Computed values

Compound; Case; Theory; Remark; Result
amorphous InGaZnO4 cooled from the melt at 270 K/ps; "O atom (bonded to 3 In and 1 Ga; 2.68 Å from the defect) at interstitial H (charge -1; as H on metal; nearest metals Ga at 1.6 Å, Ga at 2.3 Å, In at 2.5 Å, Ga at 3.0 Å and Ga at 3.2 Å)"; r2SCAN meta-GGA; "such values missed their lab check; a learned potential made the glass; usually not the lowest form at this charge"; "nuclear quadrupole coupling constant C_Q of ¹⁷O -3.01 MHz; quadrupole asymmetry parameter η 0.71"
a-SiO2 with an OH site density of 4.1 sites/nm²; "reaction [CHO2]* + Mo(CO)6 → [CHO2]Mo(CO)5* + CO at a full inhibitor layer of HCOOH (bound by HCOOH + OH* → CHO2* + H2O; 4.1 per nm²), 1.45 nm² surface unit cell"; optB88-vdW//r2SCAN+rVV10; "not checked against measurements; one patch of a glass that a learned potential made; the slab has a lower form"; "energy change of reaction from isolated reactants to adsorbed products 0.12 eV; reaction energy to the fully separated products, referenced to the separated reactants 0.37 eV"